- Si(100)-(2×1), with one H on each dimer atom, etch step (*Si)2(*SiH)Si(OH) + H2O2(g) → (*Si)2Si(OH)2 + *SiH(OH) (H2O2 breaking the Si-Si dimer bond), 1.18 nm² cell: r²SCAN+rVV10 zero-point correction to the adsorption energy before reaction 0.07 eV, zero-point energy correction to the reaction energy, from separated reactants to product 0.07 eV